{"formula": "gaseous bis(hexafluoroacetylacetonato)palladium (Pd(hfac)2)", "case": "C atom (bonded to O and 2 C; one of 4 alike), isolated molecule", "xc": "r2SCAN+rVV10", "bond length C-O [Å]": 1.26, "shortest bond length C-C [Å]": 1.39, "longest bond length C-C [Å]": 1.54}
{"formula": "a-InGaZnO₄ (low density, 5.24 g/cc)", "case": "O atom (bonded to 2 Ga and 1 Zn at 1.82 to 2.03 Å), defect-free, quenched sample 3", "xc": "r2SCAN with semicore states", "remark": "such values missed their lab check; a learned potential made the glass", "quadrupole coupling C_Q of ¹⁷O [MHz]": 4.00}
{"formula": "S at the coincidence boundary between Cu (111) and Ti (0001)", "case": "most stable site, one solute atom per 0.66 nm², matched at 4:3 surface cells, rotated by 30°, Ti strained by -0.6% and -0.6%", "xc": "DFT (r2SCAN)", "remark": "an idealized interface, with no sites tried inside the Ti", "shortest S-Cu distance from the solute [Å]": 2.18, "shortest S-Ti distance from the solute [Å]": 2.31, "Hirshfeld magnetic moment of the S solute [μB]": 0.00, "Voronoi volume of the S solute [Å³]": 13.2}
{"formula": "6-atom Ag cluster on CH₃-terminated Si(111), with one CH₃ per top-layer Si atom", "case": "lowest form found, unreacted with the surface", "xc": "rev-vdW-DF2", "remark": "the same calculation in r2SCAN+rVV10 missed its lab check", "binding energy per atom against isolated adatoms (positive if bound) [eV]": 1.40, "energy per atom relative to the bulk metal [eV]": 1.21, "binding energy per atom against free atoms (positive if bound) [eV]": 1.56, "energy to split into adsorbed clusters of 4 and 2 atoms [eV]": 2.04, "energy to split into adsorbed clusters of 3 and 3 atoms [eV]": 3.12}
{"formula": "lanthanum–thallium neutral-atom pair in isolation", "case": "lowest electronic state found, relative to the separate atoms", "xc": "scalar-relativistic Hartree-Fock", "remark": "not checked against measurements; lacks spin-orbit coupling, which matters here", "interaction energy (2 Å apart) [eV]": 10.17, "interaction energy (2.2 Å apart) [eV]": 5.065, "interaction energy (2.4 Å apart) [eV]": 2.153, "interaction energy (2.6 Å apart) [eV]": 0.590, "interaction energy (2.8 Å apart) [eV]": -0.141}
{"formula": "the aqueous oxidation of the Si-Si bond of Si(SiH3)(PH2)(OH)-SiH3 (a cluster model of silicon with phosphorus) by peracetic acid", "case": "3 further explicit waters, etchant at 1 mol/L, multistep oxidation", "xc": "LC-ωPBE-D3(BJ)/SMD//B3LYP-D4", "remark": "this method missed its lab check", "Gibbs energy of the reactant complex relative to the separated reactants (25 °C) [kJ/mol]": 19.0, "Gibbs energy of the first transition state relative to the separated reactants (Si-O forms and H transfer, 25 °C) [kJ/mol]": 77.9, "Gibbs energy of the intermediate relative to the separated reactants (adduct, 25 °C) [kJ/mol]": 78.5, "Gibbs energy of the second transition state relative to the separated reactants (Si-O forms, Si-Si breaks and O-O breaks, 25 °C) [kJ/mol]": 106.2, "Gibbs energy of the product complex relative to the separated reactants (25 °C) [kJ/mol]": -499.5}
{"formula": "reaction Ta(N(CH3)2)2(NH2)* → Ta(N(CH3)2)2(NH)* + H* on N-terminated ε-TaN(10-11)", "xc": "optB88-vdW//rev-vdW-DF2", "remark": "the same calculation in rev-vdW-DF2 missed its lab check", "activation barrier from the adsorbed reactant [eV]": 0.91}
{"formula": "clean RuAl(110) surface", "case": "surface Ru atom (bonded to H, 6 Al and 4 Ru; level with the adsorbate-free surface's top heavy atom) beside intact adsorbed SiMe3(NMe2), coverage 1.00 per nm²", "xc": "RPBE ΔSCF on r2SCAN+rVV10 geometries", "remark": "its lab check passed, but had no case like this", "core-level Ru 3d5/2 binding-energy shift (relative to the substrate's own line) [eV]": -0.08}
{"formula": "Al substituting for Si in a stack of amorphous SiO₂ sandwiched between TaN(001) electrodes, with 4.0 nm⁻² of excess O", "case": "2.4 Å from the electrode's outer plane at interface 1, at a site bonded to 4 O, 8.0×10¹³ per cm²", "xc": "DFT (PBEsol)", "remark": "one site in one model; the defect moves or rebonds away from this site; includes another atom's leaving its site; not checked against measurements", "formation energy at the electrode's Fermi level (against fcc Al and Si) [eV]": -0.95}
{"formula": "thin melt-quenched SiO₂ liner on Os₂Al₃-type Ru₂Al₃(110)", "case": "layer of 39 atoms per nm², mean of 2 samples, 155 Å² surface cell", "xc": "DFT (r2SCAN)", "remark": "a learned potential made the layer", "mean Al-O bond length between added atoms and the substrate [Å]": 1.88, "mean Al-Si bond length between added atoms and the substrate [Å]": 2.77, "mean Ru-O bond length between added atoms and the substrate [Å]": 2.28, "mean Ru-Si bond length between added atoms and the substrate [Å]": 2.38}
{"formula": "bare W(110) slab", "case": "surface W atom (bonded to H and 10 W, and to Si of the adsorbate; level with the adsorbate-free surface's top heavy atom) beside reacted SiH2I2 (split into SiH2 (on W) and 2 × I (on W)), coverage 0.88 per nm²", "xc": "r2SCAN+rVV10", "remark": "other products may be lower", "bond length W-H [Å]": 1.83, "shortest bond length W-W [Å]": 2.70, "longest bond length W-W [Å]": 3.27, "bond length W-Si (to the adsorbate) [Å]": 2.45}
{"formula": "gas-phase dissociative ionization e⁻ + TiCl4(OMe2) → TiCl4 + Me2O⁺ + 2 e⁻", "xc": "B2GP-PLYP-D3(BJ)//ωB97X-D3(BJ)", "remark": "not checked against measurements", "thermochemical threshold energy at 0 K [eV]": 10.26}